{"formula": "tetragonal Ba4Si3O10", "sg": "No. 139", "xc": "DFT-r2SCAN", "mean electron effective mass [m_e]": 0.45}
{"formula": "rhombohedral Y2Zn17 intermetallic", "sg": "No. 166", "case": "(0001) biaxial strain, ε = -1.2%", "xc": "BEEF-vdW", "computed band gap [eV]": 0.00}